Formula; Space group; System; Functional; Remark; Result
clean monoclinic ZrO2(-111) slab; -; "surface Zr atom (bonded to 6 O and H; 0.9 Å below the adsorbate-free surface's top heavy atom) beside intact adsorbed SiH2Cl2, adsorbate coverage of 0.75 per nm²"; r²SCAN ΔSCF on r²SCAN+rVV10 geometries; "its lab check passed, but had no case like this; at best metastable, as a reacted form is lower; less sure for a transition metal in a compound"; "binding energy offset of the zirconium 3d5/2 photoemission peak from the substrate's own peak -0.04 eV; initial-state Zr 3d5/2 chemical shift referenced to the substrate signal -0.02 eV; screening component of the substrate-referenced zirconium 3d5/2 binding-energy shift -0.02 eV"
excess nitrogen atom in a-Ir45Ta55; -; in one cell, at the highest saddle of the easiest endless path, with nearby atoms Ta 1.93, Ir 1.97, Ta 2.16, Ta 2.22 Å away, without zero-point energy; RPBE on rescaled r²SCAN geometries; "not checked against measurements; for H in metallic glasses such barriers are mostly above the measured ones; a learned potential made the glass"; "activation energy for permeation per atom relative to N2 gas 0.86 eV; E_a,diff 2.98 eV"
alpha-GaN; -; Fe–Sc complex (Fe_{Ga}–Sc_{Ga}), charge 0, spin 5/2, about C1 symmetry, nucleus: Ga with 4 N at 1.93 to 1.96 Å, 3.24 Å from the atom with the most spin; HSE06; -; "C_Q(⁶⁹Ga) 4.51 MHz; asymmetry parameter η 0.40; Voronoi spin population of the atom 0.010 electrons; l = 0 projected spin population in the atom's PAW sphere 0.002 electrons; atomic p spin population ρ_p (PAW sphere) 0.005 electrons; integrated d spin density inside the atomic PAW sphere 0.004 electrons"
(101) surface of α-cristobalite SiO2 with 4.9 Q³ silanols per nm²; -; "reaction O-Zr(NMe2)3* + N2H4 → O-Zr(NMe2)2(NHNH2)* + HNMe2 (co-reactant's ligand exchange; following O-H* + Zr(NMe2)4 → O-Zr(NMe2)3* + HNMe2; the grafted Zr is bonded to one O and one OH of the surface), simulation box cross-sectional area: 1.63 nm2"; r²SCAN+rVV10; "this method missed its lab check on barriers; a barrierless path may exist; other bonds change too; the starting surface has a lower form"; back-reaction barrier from the surface-bound products 0.72 eV
monoclinic HfO2; P21/c; F on O's site next to Lu on Hf's site, in its lowest form at each charge; HSE06; not checked against measurements; "minimum principal component of the elastic dipole tensor for q = 0 (positive = expansive) 3.7 eV; second-largest principal component of the elastic dipole tensor for charge state 0 (positive if the defect expands the lattice) 6.3 eV; maximum eigenvalue of the elastic dipole tensor P_ij for q = 0 (positive = expansive) 9.6 eV"
vacancy-compensated Eu-doped Hf0.5Zr0.5O2 (monoclinic, P21/c) with 12.5% Eu on cation sites and 3.12% vacancies on O sites; -; fully relaxed, single Hf14Zr14Eu4O62 SQS; r²SCAN+rVV10; -; "density 7.848 g/cm^3; effective frequency of the polar phonons 333 cm-1"
amorphous In-Zn oxide (In:Zn = 1:3); -; "O atom (bonded to 2 In and 2 Zn; 2.57 Å from the defect) at an O vacancy holding one H (charge -1; as H on metal; the missing O was bonded to 1 In and 3 Zn; nearest metals In at 1.7 Å, Zn at 1.9 Å, Zn at 2.0 Å, Zn at 2.2 Å and Zn at 3.1 Å)"; LAK on r²SCAN geometries; "such values missed their lab check; a learned potential made the glass; it may ionize in a larger cell; metals trap two of the electrons, and in HSE06 such forms are almost never as stable as charge +1"; ¹⁷O quadrupolar coupling constant C_Q 2.89 MHz
4H-SiC; -; Au in an interstitial position (Au_{i}), 4H polytype, charge -1, on the Si site with 4 C at 1.88 to 1.89 Å, atom: Si with 3 C at 1.86 to 1.98 Å, 1 Au at 2.27 Å and 5 Si at 2.34 to 2.48 Å, part of the defect; PBEsol ΔSCF on r²SCAN geometries; "such values missed their lab check; the frozen core may make Si's shifts 10 to 20% too large"; Si 2p binding energy minus its site-averaged value in the defect-free lattice -0.77 eV
I-adsorbed InP(110) (θ = 4.1 I/nm², initially adsorbate-free surface); -; removal of one surface atom as InI3(g), periodic surface cell, 1.47 nm² in area; RPBE//r²SCAN+rVV10; "not checked against measurements; a rebuilt layer, which a real surface needn't reach; an upper bound"; ΔE_removal at the most favorable site found, with any ligands drawn from the surface 1.84 eV
ordered Hf0.5Zr0.5O2; Pc, no. 7; N dopant on an O site (N_{O}), polar orthorhombic phase, Hf and Zr in alternate (001) planes, charge +2, at a 3-fold site of O, C1 symmetry, atom: the defect's N, with 1 O, 1 Hf and 1 Zr as neighbours; r2SCAN; -; "Einstein wavenumber ν̃_E in the stiffest direction with the remaining atoms held fixed 755 cm-1; ν̃_E (intermediate-stiffness axis, all other atoms fixed) 659 cm-1; lowest principal Einstein frequency of the atom with the rest of the lattice held fixed 336 cm-1"
amorphous oxide of Ga and Zn in the atomic ratio 1:1; -; "Ga atom (neighbours O at 1.82, 1.83 and 1.93 Å; H at 1.63 Å; nearest metal Ga at 3.05 Å; 1.63 Å from the defect) at an O vacancy holding one H (charge +1; as H on metal; the missing O was bonded to 1 Ga and 2 Zn; nearest metals Ga at 1.7 Å, Zn at 2.0 Å, Zn at 2.2 Å, Zn at 2.9 Å and Zn at 3.8 Å)"; r2SCAN; "such values missed their lab check; a learned potential made the glass"; "C_Q (e²qQ/h) of ⁷¹Ga 15.4 MHz; electric field gradient asymmetry parameter 0.59"
the gas-phase protolysis Pt(MeCp)(CH3)3 + PH3 → Pt(CH3)3(PH2) + MeCpH; -; MeCpH: 1-methylcyclopentadiene; ωB97M-V//ωB97X-D3(BJ); "this method missed its lab check on activation energies; the saddle lies below the separated products"; Δ‡H at 298 K (singlet PES, referenced to separated reactants) 99.2 kJ/mol
amorphous oxide of In and Ga in the atomic ratio 3:1; -; "In atom (with a share of the trapped electrons; neighbours O at 2.18, 2.22, 2.24 and 2.26 Å; nearest metal In at 2.94 Å; 1.61 Å from the defect) at an O vacancy (charge 0; the missing O was bonded to 3 In; nearest metals In at 1.6 Å, In at 1.8 Å, In at 2.3 Å, Ga at 3.6 Å and In at 3.8 Å)"; LAK on r²SCAN geometries; "such values missed their lab check, which had only other elements; a learned potential made the glass; the sign means little, as η is near 1"; "C_Q(¹¹⁵In) -169 MHz; electric field gradient asymmetry parameter 0.82"
beta-Si3N4 (0001) (clean surface); -; "N atom (in C8H21N2Si; bonded to 2 C and Si) of reacted SiH2(NEt2)2 (split into C8H21N2Si (on N and Si) and H (on Si)), adsorbate coverage of 0.67 per nm²"; HSE06 ΔSCF on r²SCAN+rVV10 geometries; "not checked against measurements; the surface is metastable, as it has a lower form; other products may be lower"; N 1s core-level shift (CLS) vs. N bonded to 2 C and Si in gas-phase BDEAS 1.03 eV
cubic Y2O3; Ia-3; N on O's site next to a vacancy of O, charge 0, spin 1/2, about C1 symmetry, nucleus: Y with 4 O at 2.20 to 2.34 Å and 1 N at 2.25 Å, 4.25 Å from the atom with the most spin; r²SCAN on HSE06 geometries; -; Voronoi spin population of the atom 0.164 electrons
HfSiO4; I41/amd; N on O's site next to Si on Hf's site, charge +1, atom: N with 1 O at 1.52 Å and 2 Si at 1.80 to 1.86 Å, part of the defect; r²SCAN ΔSCF; such values missed their lab check; "N 1s core-level shift with respect to N_O in the -1 charge state 4.53 eV; initial-state contribution to the N 1s core-level shift relative to substitutional N on the O site in charge state -1 4.16 eV; final-state contribution to the N 1s core-level shift relative to N on the O site in charge state -1 0.37 eV"
clean (111) surface of copper; -; "C atom (bonded to 2 H, N and C; one of 2 alike) of intact adsorbed ethylenediamine, adsorbate coverage of 1.14 per nm²"; PBEsol ΔSCF on r²SCAN+rVV10 geometries; "not checked against measurements; the hole is probably overscreened in this small cell"; core-level C 1s binding-energy shift (relative to C bonded to 2 H, N and C in gaseous ethylenediamine, after adding the adsorbate-free surface's work function) 0.22 eV
β-Ga2O3; -; vanadium dopant on a Ga site, charge 0, spin 1, on the Ga site with 6 O at a mean 2.00 Å, about Cs symmetry, nucleus: O with 2 Ga at 1.84 Å and 1 V at 1.95 Å, 1.95 Å from the atom with the most spin; DD-PBE0 on HSE06 geometries; -; "¹⁷O A_iso 3.93 MHz; anisotropic ¹⁷O hyperfine coupling constant b (A∥ = a + 2b) 1.42 MHz; ¹⁷O nuclear quadrupole coupling e²Qq/h 4.96 MHz; Voronoi spin population of the atom 0.008 electrons"
sphalerite (ZnS); -; Co_{i} diffusion, path: the lowest for long-range travel, charge +1; r2SCAN; not checked against measurements; "lowest principal value of the elastic dipole difference, saddle point minus orientation-averaged ground state (positive = expansive) 1.9 eV; second-largest eigenvalue of the migration dipole tensor P_sad − ⟨P_gs⟩, ground state averaged over its orientations, positive sign for dilation 3.3 eV; highest principal value of the activation elastic dipole tensor (saddle point minus orientation-averaged ground state, positive for expansion) 4.3 eV"
amorphous In-Ga-Zn oxide (In:Ga:Zn = 2:1:3); -; "In atom (bonded to 6 O; 2.69 Å from the defect) at interstitial H (charge +1; as a hydroxyl; nearest metals Zn at 2.5 Å, Zn at 2.5 Å, Zn at 2.6 Å, In at 2.7 Å and In at 3.2 Å)"; HSE06 on r²SCAN geometries; "such values missed their lab check, which had only other elements; a learned potential made the glass; includes a lasting rearrangement of the glass"; C_Q(¹¹⁵In) 309 MHz
alpha-Bi2Se3; -; Ba dopant on a Bi site (Ba_{Bi}); HSE06; -; "nearest-neighbor Ba-Se distance (charge state +1) 3.12 Å; off-center displacement of Ba (charge state +1) 0.41 Å; nearest-neighbor Ba-Se distance (charge state -1) 3.13 Å; off-center displacement of Ba (charge state -1) 0.19 Å"
zinc-blende AlAs; F-43m, no. 216; H in an interstitial position (H_{i}), net magnetization 0 μB (q = +1), 1 μB (q = 0); r2SCAN; "a lower electronic state was found; one charge is never the lowest (negative U); one vibration describes it poorly; from an extrapolated curve; such values missed their lab check"; dimensionless Huang–Rhys coupling constant S for the defect relaxing in charge state 0 from its charge +1 geometry 28
the second transition state in the aqueous cleavage of the Si-N bond of Si(OH)2F-NHSiH3 (a cluster model of silicon nitride) by F⁻ with NH4⁺; -; "3 further explicit waters, etchant at 1 mol/L, its parts already together, associative path; at this point: H transfer"; B3LYP-D4/C-PCM; -; "Si-N bond distance (bond to the leaving group) 1.826 Å; imaginary frequency magnitude 775 cm-1"
ZrSiO4; I41/amd; vacancy of O, charge +1, spin 1/2, about Cs symmetry, nucleus: O with 1 Si at 1.61 Å and 2 Zr at 2.15 to 2.30 Å, 1.61 Å from the atom with the most spin, mean of 2 alike; HSE06; this charge is never the stable one; atomic p spin population ρ_p (PAW sphere) 0.042 electrons